Calculated properties

We ran HSE06 on interstitial H in amorphous In-Ga-Zn oxide (In:Ga:Zn = 4:1:1) (remark: a learned potential made the glass; the activation energy is too high, to judge by measurements) and found that its spread (σ) between samples of the long-range migration energy barrier from the most stable site, charge +1 is 0.27 eV.
We ran r2SCAN on an isolated [100] nanowire with a diameter of 1.17 nm, made of platinum silicide (space group Pnma) (40 atoms/cell, cell formula Pt20Si20) (remark: this method missed its lab check on elements' work functions; partly reconstructed from the ideal cut) and found that its WF is 4.73 eV.
We ran r²SCAN+rVV10//rev-vdW-DF2 on the reaction CH3CH2I* → C2H5* + I* on Mo(110) precovered with 1.1 PhMe per nm² (1.75 nm² cell) (remark: not checked against measurements) and found that its ΔE of reaction with adsorbates at infinite separation is -2.36 eV.
When the reaction H2(g) + CH3* → H* + CH4(g) (exchange with a surface group; the molecule's H atom bonds to the surface group's C atom, and the rest of the molecule stays on the surface) at a surface Al atom on otherwise bare AlSb(110) (with an H-terminated Sb neighbour, 1.61 nm² supercell) is calculated with r²SCAN+rVV10, the R(H-C) in the transition-state geometry, new bond is 1.47 angstrom, the TS bond length of the H–H bond that is cleaved is 1.00 angstrom, the transition-state interatomic distance of the Al–C bond broken in the reaction is 2.11 angstrom and the lower-bound estimate of the transition structure's imaginary frequency is 1048 cm^-1.
When aqueous-phase scission of the silicon–oxygen bond in Si(OSiH3)F2-OSiH3 (a molecular model for SiO2) by H3PO4 (no added explicit water, 1 mol L⁻¹ etchant, associative reaction path) is calculated with DLPNO-CCSD(T)/CBS//B3LYP-D4 plus ωB97M-V/SMD solvation (remark: this method missed its lab check), the reactant-complex free energy at 25 °C, referenced to the free reactants is 29.8 kJ/mol, the first transition-state free energy referenced to the reactants at infinite separation (silicon–oxygen bond formation, 25 °C) is 50.8 kJ/mol, the free energy of the adduct intermediate relative to the isolated reactants at 25 °C is 44.0 kJ/mol, the Gibbs free energy ΔG at 25 °C of the second transition state, in which the Si–O bond breaks and H is transferred, referenced to infinitely separated reactants is 73.7 kJ/mol and the product-complex free energy at 25 °C, referenced to the free reactants is 43.2 kJ/mol.
We ran r²SCAN on HSE06 geometries on a Si-on-Hf antisite neighboring a Si-on-Hf antisite (Si(Hf)–Si(Hf)) in hafnium silicate (space group I4_1/amd) (charge -1, spin 1/2, about C1 symmetry, nucleus: O with 2 Si at 1.66 to 1.68 Å and 1 Hf at 2.51 Å, 2.9 Å from the atom with the most spin) (remark: this charge is never the stable one) and found that its electric quadrupole interaction constant eQV_zz/h of O-17 is -4.50 MHz and its net spin within the atom's Voronoi cell is 0.050 electrons.
We ran r²SCAN+rVV10//rev-vdW-DF2 on the reaction Ni(Me-amd)2(g) + 4 (CH3)2NNH2(g) → Ni(s) + 2 C2H2(g) + 12 HCN(g) + 17 H2(g) (Me-amd: N,N'-dimethylacetamidinate) (remark: this method missed its lab check, putting depositions too far uphill) and found that its reaction energy (electronic) is 26.15 eV, its Gibbs free energy of reaction at 200 °C and 1 bar partial pressure of each gas is 4.29 eV, its Gibbs free energy of reaction at 300 °C and 1 bar partial pressure of each gas is 0.69 eV and its Gibbs free energy of reaction at 400 °C and 1 bar partial pressure of each gas is -2.95 eV.
When In_i near the amorphous SiO2/amorphous InGaZnO4 interface, model 2 (amorphous SiO2 layer, 0.6 Å away from interface 1, bonded to 6 oxygen atom(s) when the charge is +3 and 6 when it is +1) is calculated with TASK (remark: one site in one model; a metastable level in HSE06; the same calculation in HSE06 missed its lab check), the thermodynamic transition level ε(+2/+1) relative to the valence band maximum of amorphous InGaZnO4 is 1.14 eV.